Calculated properties

PBEsol predicts that Ti3Pd5 (P4/mmm) (+3% biaxial strain in the (001) plane) has a volume per atom of 15.6 A^3/atom.
r2SCAN predicts that monoclinic K2HgBr3Cl (#8) has a volume per atom of 33.0 A^3/atom.
OFR2 predicts that hexagonal W2N (#194) (+0.8% equibiaxial strain in (0001)) has a volume per atom of 12.2 A^3/atom.
r2SCAN gives rhombohedral SbInTe2 (#166) a volume per atom of 32.1 A^3/atom.